Compound  Space group  Case  Functional  Result
AlN$_2$Ti  I$\bar{4}$2d  Ga-on-Al substitution (GaAl), on 1 of 8 sublattice sites  r2SCAN meta-GGA  lattice constant a 4.528 Å; lattice constant c 8.873 Å; mean distance from the doped site to its 4 nearest neighbours 1.960 Å; change in volume per atom 0.655 %
Mg3RhCu2  P-3m1  -  r2SCAN meta-GGA  lattice constant a 4.387 Å; lattice constant c 5.397 Å